formula  case  theory  remark  result
baddeleyite-type hafnium oxide  W dopant on a Hf site next to the O self-interstitial (W_Hf–O_i), charge +1, spin 1/2, about C1 symmetry, nucleus: O with 1 O at 2.03 Å and 3 Hf at 2.09 to 2.19 Å, 2.03 Å from the atom with the most spin  PBEsol on HSE06 geometries  this charge is never the stable one  isotropic ¹⁷O hyperfine constant A_iso -32.2 MHz; anisotropic part b of the ¹⁷O hyperfine interaction (A∥ = a_iso + 2b) -63.4 MHz; ¹⁷O quadrupole coupling constant -3.89 MHz; N↑ − N↓ in the atom's Voronoi cell 0.391 electrons
corundum (alumina)  Si dopant on an Al site next to a Zn dopant on an Al site (SiAl–ZnAl), charge +1, spin 1/2, about C1 symmetry, nucleus: O with 3 Al at 1.87 to 1.95 Å and 1 Zn at 1.92 Å, 3.91 Å from the atom with the most spin  HSE06 hybrid DFT  -  isotropic ¹⁷O hyperfine constant A_iso -23.7 MHz; anisotropic part b of the ¹⁷O hyperfine interaction (A∥ = a_iso + 2b) -29.9 MHz; ¹⁷O quadrupole coupling constant -4.44 MHz; EFG asymmetry (V_xx − V_yy)/V_zz 0.74; N↑ − N↓ in the atom's Voronoi cell 0.174 electrons; local s-channel spin population (PAW-sphere projection) 0.004 electrons